* ordered Ga$_{0.875}$Al$_{0.125}$As (#216), $\mathrm{S_{As}}$, ordered alloy, 16e site, first shell of 1 Al and 3 Ga atoms, mean neighbour distance 2.45 Å: DD-RSH-CAM + a hydrogenic model with r2SCAN's band mass (remark: spin-orbit coupling matters here, and is left out; this method missed its lab check) transition level above valence band (+1/0) 1.71 eV, transition level below conduction band (+1/0) 0.00 eV